Relaxed structures from a DFT study of Hf on Zn's site near the interface of amorphous HfO2 on amorphous InGaZn4O7

They can include metastable forms and reference structures, such as a clean host or a free molecule. Learned potentials proposed many of the starting structures, and made any amorphous part.

A periodic cell (Ga11Hf41In11O157Zn43, charge +2), relaxed in r2SCAN:
263
Lattice="11 0 0 0 11 0 0 0 26.5684" pbc="T T T"
O 4.402 8.629 0.074
O 2.953 6.487 0.621
O 10.961 7.14 0.6
In 1.498 2.553 0.825
O 6.797 8.992 0.873
O 9.724 9.52 0.933
Zn 0.147 10.828 1.031
Zn 7.333 7.126 1.108
O 6.172 5.56 1.329
Zn 2.819 8.406 1.29
Zn 5.885 1.822 1.415
O 5.168 0.003 1.508
O 1.324 4.51 1.467
O 1.838 9.988 1.502
In 7.988 10.556 1.558
Zn 4.394 6.002 1.905
O 10.862 1.612 2.014
Zn 3.32 0.076 2.128
Zn 10.186 7.975 2.215
O 7.78 1.478 2.309
Zn 5.556 9.207 2.427
O 2.62 1.88 2.478
O 5.385 3.247 2.618
O 8.892 4.136 2.681
Zn 6.918 4.357 2.679
O 4.26 7.859 2.732
Ga 9.297 2.371 2.757
O 8.437 7.274 2.794
Zn 1.484 5.202 3.208
O 7.058 9.981 3.558
Zn 0.979 1.846 3.698
In 3.716 3.231 3.749
O 3.444 5.5 3.651
O 0.123 6.461 3.782
O 10.293 9.123 4.013
O 3.986 10.543 3.975
In 9.018 5.707 4.107
Zn 5.77 0.237 4.36
Ga 3.746 7.223 4.394
Zn 8.184 8.68 4.404
O 9.946 1.866 4.508
O 1.704 3.544 4.455
O 7.058 4.86 4.624
O 2.223 8.322 4.7
Zn 10.137 10.93 4.72
Ga 0.439 7.915 4.868
O 1.275 0.312 5.098
O 4.971 2.052 5.061
Ga 2.748 10.06 5.177
Zn 6.329 3.334 5.457
O 8.173 7.209 5.662
O 4.994 7.421 5.697
Zn 0.891 4.616 5.882
O 9.922 4.941 5.898
Zn 6.425 6.144 5.994
Zn 9.484 3.026 6.088
O 8.906 10.412 6.131
O 6.017 10.835 6.353
Ga 1.157 1.349 6.646
O 7.717 2.406 6.748
O 0.079 7.864 6.7
Zn 4.633 1.223 6.777
O 2.044 5.911 6.767
Zn 5.34 9.001 6.777
Ga 7.661 0.488 6.946
O 0.365 2.96 6.949
O 5.349 4.55 6.899
O 3.406 9.724 6.885
In 9.303 6.556 7.294
Zn 10.119 9.585 7.42
O 2.809 1.258 7.463
Zn 3.654 5.12 7.467
O 0.135 0.259 7.742
O 7.68 5.444 8.07
Hf 1.422 7.147 8.287
In 6.592 3.608 8.418
O 6.294 8.279 8.363
O 5.243 1.982 8.501
Ga 2.671 10.492 8.458
Zn 0.692 3.84 8.703
O 10.859 5.69 8.656
O 7.674 0.22 8.757
O 9.404 8.36 8.787
O 1.435 9.101 8.831
O 2.623 4.138 8.987
O 3.336 6.926 9.016
Zn 3.336 2.325 9.229
Ga 0.231 0.966 9.449
Zn 4.637 8.345 9.541
In 6.755 6.442 9.635
O 4.18 10.237 9.619
Zn 5.753 0.521 9.656
O 10.694 2.647 9.828
In 7.699 9.317 9.835
O 2.021 0.733 9.865
O 5.395 4.863 10.035
Zn 8.283 1.335 10.443
O 7.401 3.102 10.412
Ga 10.322 5.944 10.45
O 10.045 10.978 10.408
In 10.943 9.09 10.473
In 3.413 5.4 10.579
O 0.776 7.125 10.558
O 8.506 6.136 10.857
O 6.125 8.001 10.89
O 4.095 2.087 11.044
O 6.939 10.967 11.133
Zn 5.639 3.279 11.405
O 9.023 8.867 11.526
In 3.317 10.973 11.548
Zn 8.464 4.265 11.628
O 10.495 4.601 11.688
Zn 10.775 2.636 11.802
O 1.544 9.742 11.879
O 3.776 6.93 12.022
Zn 2.133 7.927 12.091
O 2.32 4.569 12.159
O 9.082 1.643 12.331
Zn 9.325 10.676 12.324
Zn 2.764 2.62 12.437
Zn 8.321 7.393 12.573
Ga 5.194 7.962 12.646
O 4.726 9.748 12.565
O 1.021 1.793 12.97
Zn 6.373 10.798 12.993
Zn 0.598 5.39 13.143
O 5.145 4.002 13.161
O 6.593 7.012 13.416
O 3.725 0.929 13.451
O 8.185 4.111 13.53
Zn 3.496 5.022 13.721
O 1.38 7.122 13.653
Zn 1.009 10.871 13.731
O 6.548 1.632 13.805
O 9.587 6.637 13.849
Ga 8.282 2.291 13.93
O 10.205 9.964 13.886
Zn 6.485 5.079 13.968
Zn 10.748 8.11 14.339
O 7.213 9.584 14.278
O 2.945 3.154 14.429
O 10.914 4.225 14.614
Zn 4.072 10.253 14.606
Hf 4.81 2.222 14.721
O 4.552 8.186 14.66
O 2.176 9.699 14.82
Hf 1.12 2.66 15.022
O 9.358 1.51 15.207
Hf 9.263 5.239 15.323
Hf 2.575 7.705 15.364
Hf 8.78 10.282 15.436
O 3.066 5.744 15.454
O 1.006 0.822 15.618
O 7.26 5.874 15.606
Hf 6.54 7.834 15.552
O 4.756 0.657 16.018
O 5.077 3.765 16.042
O 0.665 7.823 16.108
O 8.494 8.31 16.127
O 8.173 3.712 16.174
O 7.551 0.439 16.558
O 10.325 9.92 16.649
O 1.807 3.306 16.819
Hf 1.367 10.25 16.897
O 5.375 6.571 16.998
O 5.893 9.096 17.02
O 9.787 5.973 17.089
O 2.951 8.766 17.097
Hf 8.736 2.061 17.238
Hf 3.352 4.644 17.172
Hf 6.596 4.708 17.371
Hf 10.187 7.948 17.512
Hf 5.841 0.063 17.68
O 1.955 0.685 18.108
O 10.224 3.477 18.065
Hf 4.473 7.918 18.181
O 10.156 0.98 18.294
O 7.246 2.877 18.327
O 2.966 6.256 18.347
Hf 0.889 2.284 18.527
O 4.881 4.286 18.498
O 0.526 9.243 18.63
O 7.677 5.824 18.722
O 8.82 8.654 18.929
O 7.465 0.291 19.024
O 4.689 9.891 18.963
O 5.091 1.505 19.207
O 2.3 3.823 19.197
Hf 9.561 5.103 19.175
O 0.177 6.681 19.202
Hf 9.307 10.613 19.602
O 5.617 7.417 19.828
Hf 4.176 3.252 20.094
Hf 1.788 5.669 20.1
Hf 7.188 2.014 20.325
Hf 7.658 7.677 20.271
O 8.628 3.645 20.395
O 0.598 2.014 20.517
Hf 1.116 8.862 20.458
Hf 4.366 0.001 20.567
O 2.404 10.37 20.647
O 2.701 7.556 20.67
O 10.915 4.662 20.772
O 8.956 1.143 20.857
O 8.951 6.389 20.938
O 10.845 10.37 21.044
O 5.884 3.443 21.11
O 3.338 1.709 21.18
O 3.516 4.959 21.224
O 8.322 9.524 21.283
O 6.157 0.545 21.45
Hf 9.982 2.761 21.589
Hf 4.687 7.376 21.678
Hf 1.578 0.811 21.879
O 4.739 9.441 21.86
O 6.722 7.955 22.147
O 10.946 7.952 22.055
O 1.377 5.9 22.341
Hf 10.177 5.903 22.478
O 7.838 2.553 22.68
O 5.707 5.891 22.669
Hf 6.632 10.013 22.67
O 1.651 3.13 22.883
Hf 9.928 9.877 22.887
O 10.814 1.139 22.986
Hf 6.504 4.078 22.983
O 1.494 9.713 23.018
Hf 2.861 4.574 23.142
O 10.271 3.948 23.242
O 8.254 5.492 23.449
O 3.571 7.394 23.372
Hf 1.53 7.677 23.471
O 4.584 3.471 23.621
O 8.289 10.889 23.553
O 2.435 0.937 23.775
O 8.859 8.266 23.792
Hf 7.118 7.091 24.104
O 5.706 0.631 24.262
Hf 0.46 2.488 24.518
O 10.954 6.731 24.522
O 6.088 8.919 24.476
Hf 7.742 1.512 24.63
O 2.438 5.706 24.809
O 10.732 9.733 24.82
Hf 4.058 1.877 24.865
Zn 9.091 4.17 24.931
O 7.143 3.577 24.979
Hf 1.819 10.436 25.006
O 9.509 2.116 25.157
O 5.611 6.131 25.27
O 2.108 8.419 25.304
Hf 3.921 7.164 25.428
O 2.353 2.967 25.51
Hf 9.849 8.112 25.674
O 3.64 0.041 25.81
O 10.946 4.138 25.771
O 8.195 7.001 25.925
Hf 5.56 10.208 26.026
O 0.824 0.921 26.054
O 7.271 0.423 26.314
Zn 5.89 4.413 26.269
O 5.037 2.652 26.419
Hf 1.078 5.675 26.383

A periodic cell (Ga11Hf41In11O157Zn43), relaxed in r2SCAN:
263
Lattice="11 0 0 0 11 0 0 0 26.5684" pbc="T T T"
O 4.405 8.617 0.097
O 10.959 7.109 0.539
O 2.962 6.48 0.625
In 1.482 2.512 0.846
O 9.738 9.492 0.847
O 6.8 8.99 0.866
Zn 7.34 7.121 1.095
Zn 0.178 10.784 1.056
O 6.179 5.56 1.295
Zn 2.833 8.379 1.316
Zn 5.893 1.808 1.424
O 1.329 4.485 1.466
In 8.021 10.534 1.546
O 5.155 10.991 1.493
O 1.838 9.936 1.615
Zn 4.403 5.965 1.899
O 10.853 1.586 1.998
Zn 3.33 0.057 2.164
Zn 10.174 7.927 2.156
O 7.785 1.462 2.28
Zn 5.567 9.195 2.435
O 2.622 1.846 2.489
O 5.362 3.274 2.55
Ga 9.29 2.376 2.749
O 8.879 4.141 2.668
Zn 6.905 4.371 2.685
O 8.428 7.274 2.772
O 4.271 7.839 2.769
Zn 1.48 5.181 3.22
O 7.067 9.971 3.546
O 3.464 5.465 3.62
Zn 0.97 1.84 3.706
O 0.127 6.515 3.651
In 3.732 3.212 3.756
O 10.298 9.176 3.9
O 4.032 10.485 4.002
In 9.013 5.716 4.117
Zn 5.822 0.249 4.365
O 1.703 3.537 4.426
Ga 3.824 7.132 4.418
Zn 8.202 8.679 4.409
O 9.955 1.881 4.488
O 7.041 4.916 4.611
Ga 0.397 7.953 4.748
Zn 10.115 10.948 4.69
O 2.27 8.22 4.949
O 5.035 2.026 5.008
O 1.28 0.275 5.081
Ga 2.762 10.072 5.173
Zn 6.379 3.346 5.444
O 8.278 7.228 5.675
O 4.997 7.369 5.796
Zn 0.931 4.592 5.9
O 9.981 4.951 5.866
Zn 9.518 3.04 6.091
Zn 6.514 6.108 6.146
O 8.892 10.4 6.093
O 6.011 10.837 6.375
Ga 1.173 1.322 6.641
O 2.194 5.893 6.556
O 0.172 7.95 6.604
O 7.741 2.417 6.725
Zn 5.565 8.974 6.728
Zn 4.692 1.328 6.776
Ga 7.686 0.51 6.94
O 0.399 2.939 6.947
O 5.331 4.44 6.858
O 3.288 9.489 6.934
O 2.856 1.107 7.386
In 9.424 6.559 7.35
Hf 2.175 7.759 7.363
Zn 10.12 9.584 7.383
Zn 3.64 4.975 7.47
O 0.159 0.233 7.738
O 7.582 5.54 7.948
In 6.607 3.625 8.412
O 6.368 8.341 8.382
O 5.211 2.011 8.528
Ga 2.656 10.542 8.541
Zn 0.595 3.876 8.72
O 10.697 5.59 8.732
O 7.714 0.276 8.755
O 3.431 7.01 8.828
O 9.429 8.387 8.759
O 1.497 9.05 8.825
O 2.568 4.123 8.949
Zn 3.329 2.359 9.269
Ga 0.202 0.947 9.449
Zn 4.682 8.408 9.508
In 6.728 6.442 9.64
O 4.183 10.282 9.634
Zn 5.765 0.548 9.65
O 10.601 2.603 9.821
In 7.733 9.349 9.83
O 2.012 0.811 9.86
O 5.288 4.914 10.016
Zn 8.268 1.395 10.435
O 7.351 3.153 10.433
In 10.954 8.944 10.352
O 10.106 10.869 10.398
In 3.26 5.547 10.459
Ga 10.299 5.922 10.477
O 8.445 6.131 10.885
O 6.064 8.007 10.89
O 0.601 7.1 11.039
O 4.072 2.102 11.087
O 6.934 10.994 11.117
Zn 5.561 3.389 11.37
O 8.969 8.857 11.524
In 3.332 0.007 11.583
Zn 8.421 4.283 11.657
O 10.425 4.562 11.736
Zn 10.756 2.635 11.787
O 1.58 9.802 11.912
O 2.277 4.622 12.102
O 3.717 6.919 12.084
Zn 2.076 7.971 12.189
O 9.078 1.609 12.313
Zn 9.393 10.639 12.261
Zn 2.726 2.698 12.407
Zn 8.302 7.382 12.563
Ga 5.168 7.965 12.61
O 4.725 9.761 12.607
O 1.014 1.828 12.975
Zn 6.391 10.796 12.964
Zn 0.574 5.453 13.086
O 5.141 4.026 13.182
O 6.553 7.029 13.435
O 3.694 0.944 13.504
O 8.185 4.115 13.582
Zn 3.49 5.131 13.624
Zn 1.038 10.874 13.7
O 6.538 1.626 13.806
O 1.387 7.135 13.783
Ga 8.27 2.282 13.886
O 9.557 6.665 13.89
O 10.21 9.983 13.888
Zn 6.483 5.091 13.991
Zn 10.741 8.132 14.339
O 7.171 9.59 14.294
O 2.946 3.222 14.401
O 10.935 4.274 14.645
Zn 4.082 10.27 14.628
Hf 4.8 2.248 14.688
O 4.52 8.211 14.718
O 2.181 9.731 14.881
Hf 1.133 2.695 14.988
O 9.324 1.536 15.199
Hf 9.28 5.256 15.345
O 3.107 5.767 15.44
Hf 2.577 7.722 15.424
Hf 8.748 10.329 15.383
Hf 6.518 7.848 15.538
O 0.979 0.862 15.611
O 7.267 5.897 15.626
O 4.76 0.702 16.037
O 5.101 3.777 16.048
O 8.474 8.345 16.12
O 8.193 3.758 16.239
O 0.647 7.943 16.165
O 7.53 0.471 16.539
O 10.249 9.998 16.639
O 1.835 3.316 16.811
Hf 1.311 10.28 16.871
O 5.378 6.576 17.017
O 5.873 9.11 17.01
Hf 3.387 4.639 17.118
O 9.814 6.021 17.127
Hf 8.726 2.068 17.237
O 2.904 8.786 17.188
Hf 6.602 4.722 17.381
Hf 10.106 8.024 17.476
Hf 5.845 0.077 17.667
O 1.951 0.696 18.089
O 10.248 3.514 18.069
Hf 4.466 7.929 18.189
O 10.163 1.031 18.294
O 7.243 2.878 18.344
O 2.965 6.233 18.31
Hf 0.911 2.305 18.507
O 4.885 4.282 18.504
O 7.685 5.829 18.748
O 0.342 9.381 18.653
O 8.748 8.669 18.915
O 7.505 0.307 18.999
O 4.736 9.881 18.974
O 5.088 1.494 19.206
O 2.314 3.802 19.217
Hf 9.571 5.113 19.181
O 0.265 6.823 19.301
Hf 9.361 10.606 19.561
O 5.626 7.409 19.824
Hf 4.186 3.232 20.082
Hf 1.838 5.673 20.073
Hf 7.21 1.993 20.323
Hf 7.654 7.671 20.276
O 8.648 3.641 20.388
Hf 1.076 8.779 20.384
O 0.629 1.999 20.512
O 2.752 7.569 20.602
O 2.394 10.318 20.558
Hf 4.355 10.975 20.557
O 10.946 4.667 20.738
O 8.987 1.121 20.848
O 8.981 6.401 20.934
O 10.876 10.347 21.049
O 5.892 3.419 21.106
O 3.33 1.674 21.182
O 3.567 5 21.187
O 8.342 9.515 21.281
O 6.163 0.516 21.426
Hf 10.015 2.742 21.564
Hf 4.684 7.371 21.659
Hf 1.58 0.724 21.83
O 4.711 9.437 21.88
O 6.709 7.969 22.143
O 10.949 7.982 22.059
O 1.401 5.942 22.306
Hf 10.214 5.889 22.462
O 5.73 5.879 22.639
O 7.841 2.528 22.661
Hf 6.6 10.021 22.692
Hf 9.877 9.869 22.834
O 10.837 1.142 22.948
O 1.714 3.245 22.941
Hf 6.533 4.067 22.968
O 1.646 9.712 22.985
Hf 2.94 4.666 23.128
O 10.291 3.936 23.206
O 8.268 5.481 23.427
O 3.559 7.303 23.351
Hf 1.524 7.705 23.463
O 4.613 3.477 23.621
O 8.275 10.882 23.552
O 2.369 0.996 23.766
O 8.828 8.265 23.775
Hf 7.111 7.071 24.083
O 5.713 0.595 24.229
Hf 0.529 2.465 24.487
O 10.95 6.709 24.471
O 6.048 8.884 24.482
Hf 7.755 1.509 24.636
O 10.784 9.66 24.713
Hf 4.058 1.881 24.845
O 2.455 5.682 24.839
Zn 9.131 4.144 24.9
O 7.179 3.576 24.966
Hf 1.836 10.433 24.966
O 9.541 2.09 25.105
O 5.6 6.104 25.241
O 2.138 8.416 25.291
Hf 3.925 7.161 25.433
O 2.384 2.914 25.574
Hf 9.847 8.094 25.632
O 10.974 4.104 25.742
O 3.647 0.02 25.759
O 8.19 6.989 25.9
O 0.824 0.863 26.044
Hf 5.563 10.195 26.029
O 7.285 0.396 26.295
Zn 5.915 4.394 26.262
O 5.099 2.605 26.368
Hf 1.093 5.634 26.39

A periodic cell (Ga11Hf41In11O157Zn43, charge +1, net moment 1 μB), relaxed in r2SCAN:
263
Lattice="11 0 0 0 11 0 0 0 26.5684" pbc="T T T"
O 4.398 8.606 0.112
O 2.947 6.478 0.635
O 10.954 7.108 0.557
In 1.471 2.516 0.837
O 6.793 8.977 0.879
O 9.727 9.49 0.869
Zn 7.328 7.109 1.099
Zn 0.169 10.78 1.053
O 6.165 5.55 1.312
Zn 2.81 8.377 1.309
Zn 5.894 1.796 1.422
O 1.32 4.482 1.472
O 5.15 10.982 1.506
O 1.821 9.93 1.639
In 8.006 10.527 1.554
Zn 4.391 5.978 1.902
O 10.845 1.584 2.005
Zn 3.32 0.053 2.15
Zn 10.155 7.924 2.161
O 7.783 1.45 2.296
Zn 5.55 9.185 2.435
O 2.614 1.843 2.48
O 5.371 3.247 2.575
O 8.867 4.132 2.689
Zn 6.895 4.367 2.698
Ga 9.284 2.369 2.754
O 8.415 7.265 2.787
O 4.25 7.839 2.785
Zn 1.475 5.179 3.221
O 3.456 5.458 3.627
O 7.047 9.964 3.559
Zn 0.965 1.829 3.698
In 3.72 3.204 3.743
O 0.115 6.502 3.672
O 10.277 9.173 3.915
O 4.008 10.498 4.004
In 8.999 5.709 4.128
Zn 5.797 0.231 4.382
O 1.7 3.52 4.427
Ga 3.805 7.125 4.429
Zn 8.175 8.669 4.413
O 9.946 1.875 4.498
O 7.024 4.917 4.628
Zn 10.093 10.946 4.689
Ga 0.378 7.949 4.756
O 5.015 2.028 5.022
O 2.248 8.227 4.96
O 1.265 0.271 5.083
Ga 2.747 10.075 5.173
Zn 6.346 3.355 5.454
O 8.262 7.224 5.685
O 4.97 7.369 5.811
Zn 0.913 4.578 5.891
O 9.959 4.935 5.874
Zn 9.497 3.026 6.098
O 8.864 10.417 6.094
Zn 6.494 6.12 6.152
O 5.976 10.827 6.394
O 2.162 5.897 6.51
Ga 1.16 1.313 6.643
O 0.138 7.955 6.609
O 7.714 2.417 6.735
Zn 4.677 1.335 6.786
Zn 5.467 8.972 6.821
Ga 7.649 0.508 6.946
O 0.388 2.93 6.947
O 5.308 4.449 6.879
O 3.282 9.495 6.935
In 9.411 6.554 7.349
Hf 2.158 7.758 7.346
O 2.844 1.099 7.382
Zn 10.08 9.59 7.377
Zn 3.635 5.072 7.491
O 0.143 0.225 7.736
O 7.564 5.55 7.959
In 6.575 3.648 8.43
O 5.197 2.016 8.54
O 6.259 8.336 8.459
Ga 2.663 10.538 8.555
Zn 0.592 3.887 8.71
O 10.695 5.601 8.718
O 3.434 6.947 8.723
O 9.383 8.394 8.75
O 7.683 0.268 8.757
O 1.506 9.045 8.832
O 2.558 4.144 8.965
Zn 3.315 2.377 9.268
Ga 0.2 0.959 9.44
Zn 5.753 0.538 9.648
In 6.732 6.482 9.648
Zn 4.593 8.347 9.746
O 4.175 10.27 9.665
O 2.011 0.829 9.845
O 10.6 2.616 9.811
In 7.708 9.362 9.864
O 5.301 4.948 10.043
In 10.919 8.963 10.322
Zn 8.266 1.397 10.441
O 7.349 3.16 10.429
In 3.261 5.576 10.448
O 10.083 10.897 10.378
Ga 10.31 5.937 10.467
O 8.464 6.121 10.87
O 0.599 7.13 11.002
O 6.253 8.059 10.971
O 6.93 0.03 11.124
O 4.049 2.149 11.092
Zn 5.559 3.405 11.383
O 3.755 7.371 11.534
O 9.011 8.874 11.526
In 3.332 0.045 11.594
Zn 8.451 4.285 11.644
O 10.482 4.577 11.721
Zn 10.754 2.64 11.78
O 1.549 9.894 11.923
Zn 2.044 8.047 12.132
O 2.41 4.747 12.189
O 9.085 1.618 12.315
Zn 9.436 10.655 12.268
Zn 2.728 2.74 12.428
Zn 8.283 7.399 12.538
Ga 5.183 8.02 12.623
O 4.756 9.824 12.629
O 1.021 1.876 12.974
Zn 6.429 10.82 12.98
Zn 0.601 5.474 13.088
O 5.149 4.012 13.211
O 6.538 7.002 13.423
O 3.697 0.976 13.502
O 8.206 4.116 13.561
O 1.448 7.159 13.721
Zn 1.047 10.888 13.711
O 6.56 1.632 13.839
Zn 3.509 5 13.826
Ga 8.292 2.29 13.902
O 9.562 6.672 13.866
O 10.219 9.984 13.899
Zn 6.508 5.082 13.982
Zn 10.754 8.127 14.311
O 7.188 9.568 14.284
O 2.928 3.185 14.443
O 10.947 4.297 14.633
O 4.508 8.139 14.618
Zn 4.084 10.278 14.609
Hf 4.81 2.226 14.716
O 2.205 9.734 14.885
Hf 1.096 2.686 15.012
O 9.359 1.544 15.204
Hf 9.285 5.265 15.336
Hf 2.576 7.721 15.407
Hf 8.76 10.305 15.396
O 3.058 5.757 15.523
Hf 6.529 7.832 15.527
O 0.98 0.839 15.602
O 7.272 5.888 15.619
O 4.762 0.676 16.035
O 5.067 3.772 16.067
O 0.641 7.91 16.122
O 8.474 8.329 16.127
O 8.196 3.751 16.22
O 7.544 0.461 16.537
O 10.263 9.974 16.648
O 1.804 3.3 16.827
Hf 1.325 10.268 16.876
O 5.386 6.573 17.008
O 5.848 9.105 16.969
O 9.815 6.004 17.122
Hf 8.737 2.068 17.233
Hf 3.36 4.617 17.198
O 2.912 8.759 17.172
Hf 6.6 4.71 17.379
Hf 10.129 8 17.484
Hf 5.852 0.062 17.669
O 1.952 0.688 18.089
O 10.239 3.498 18.075
Hf 4.474 7.913 18.186
O 10.162 1.011 18.297
O 7.242 2.862 18.333
O 2.982 6.234 18.369
Hf 0.899 2.288 18.522
O 4.896 4.273 18.529
O 0.387 9.338 18.642
O 7.684 5.812 18.743
O 8.766 8.649 18.921
O 7.496 0.282 19.004
O 4.745 9.865 18.97
O 5.091 1.483 19.208
O 2.321 3.801 19.21
Hf 9.57 5.105 19.187
O 0.247 6.782 19.292
Hf 9.349 10.594 19.568
O 5.623 7.399 19.831
Hf 4.189 3.22 20.105
Hf 1.823 5.662 20.108
Hf 7.205 1.981 20.318
Hf 7.655 7.663 20.284
O 8.642 3.626 20.389
Hf 1.079 8.78 20.402
O 0.621 1.991 20.522
O 2.394 10.313 20.569
Hf 4.357 10.961 20.557
O 2.724 7.551 20.663
O 10.935 4.652 20.756
O 8.977 1.109 20.85
O 8.968 6.383 20.945
O 10.867 10.336 21.047
O 5.897 3.403 21.119
O 3.333 1.662 21.186
O 3.557 4.973 21.214
O 8.337 9.503 21.285
O 6.16 0.508 21.433
Hf 10 2.732 21.577
Hf 4.684 7.353 21.671
Hf 1.579 0.724 21.84
O 4.712 9.423 21.878
O 10.945 7.959 22.065
O 6.708 7.956 22.153
O 1.392 5.909 22.331
Hf 10.201 5.878 22.478
O 7.851 2.519 22.677
O 5.733 5.866 22.655
Hf 6.597 10.009 22.695
Hf 9.882 9.856 22.844
O 1.699 3.203 22.929
O 10.831 1.122 22.959
Hf 6.531 4.051 22.981
O 1.615 9.699 22.988
Hf 2.922 4.625 23.147
O 10.288 3.921 23.224
O 8.267 5.465 23.447
O 3.567 7.305 23.368
Hf 1.531 7.686 23.462
O 4.609 3.458 23.63
O 8.273 10.863 23.561
O 2.38 0.971 23.771
O 8.835 8.244 23.78
Hf 7.109 7.06 24.092
O 5.708 0.583 24.241
Hf 0.514 2.454 24.492
O 10.955 6.7 24.491
O 6.046 8.873 24.492
Hf 7.754 1.493 24.641
O 10.769 9.665 24.736
O 2.456 5.673 24.847
Hf 4.056 1.864 24.856
Zn 9.123 4.128 24.916
O 7.17 3.557 24.98
Hf 1.826 10.42 24.969
O 9.535 2.075 25.125
O 5.6 6.096 25.258
O 2.131 8.407 25.295
Hf 3.924 7.15 25.44
O 2.376 2.912 25.56
Hf 9.845 8.085 25.64
O 3.638 0.006 25.777
O 10.969 4.091 25.759
O 8.187 6.984 25.913
Hf 5.555 10.182 26.034
O 0.826 0.859 26.056
O 7.27 0.393 26.31
Zn 5.902 4.384 26.268
O 5.078 2.602 26.389
Hf 1.083 5.634 26.39
